At the GGA-PBEsol level, the band of the Si-O stretch of OH bonded to Si (mixed with the motion of the slab's own bonds; 3 modes per cell) at the reacting site after the step Al-O-H* + HfCl4 → Al-O-HfCl3* + HCl (earlier: AlMe3 monomer binds at O-H and loses Me as CH4, then H2O replaces the grafted group's Me with OH, releasing CH4 (twice)) on α-cristobalite SiO2(101) with 4.9 single silanols per nm² (1.6 nm² cell) (remark: such values missed their lab check in r2SCAN+rVV10; the product may have lower forms) shows an intensity-weighted mean harmonic frequency of 954 cm⁻¹.